Computed values

* extra H atom at an interstitial site near the amorphous Al2O3/amorphous InGaZnO4 interface, 6.5 Å into the amorphous InGaZnO4 from interface 2, bonded to 1 O at charge +1, bonded to 2 Zn at charge -1, Fermi level at the VBM of amorphous InGaZnO4, against H2 molecules: r2SCAN meta-GGA (remark: one site in one model; not checked against measurements) formation energy for a defect charge of +1 -2.16 eV, formation energy for a defect charge of -1 3.11 eV
* O_i defect in amorphous In-Ga-Zn oxide, cation ratio In:Ga:Zn = 1:4:1, mean over sites, Fermi level at the conduction band minimum, against ½O2: r2SCAN meta-GGA (remark: a learned potential made the glass; not checked against measurements, and a related check on crystals missed) energy of formation for charge state 0 0.73 eV, energy of formation for charge state -2 -1.50 eV